Computed values

According to PET-OMat-S (machine-learned potential), CdO (space group Fm-3m) has a shear modulus (Hill average) of 42.56 GPa, a Young's modulus (Hill average) of 114.4 GPa, an elastic constant C11 of 175.2 GPa, an elastic constant C12 of 96.39 GPa, an elastic constant C44 of 44.79 GPa and a Poisson's ratio (Hill average) of 0.344.

According to PBEsol, 2H-AgCoO₂ ((0001) biaxial strain, ε = +0.75%) has a volume of 11 Å³ per atom.

According to LDA, monoclinic HgZn₃Se₂Te₂ (space group Pm) (remark: doubtful: the gap is so narrow that the bands may be crossed or inverted) has a calculated band gap of 0.0 eV.

At the PBE+D3(BJ) level, hexagonal Ga₂TeSe (space group P6̄m2) (P6̄m2 ordering, 30% unlike pairs) shows a lattice constant a of 3.934 Å, a lattice constant c of 16.28 Å, a density of 5.266 g/cm³ and a mean distance to the nearest neighbour of 2.511 Å.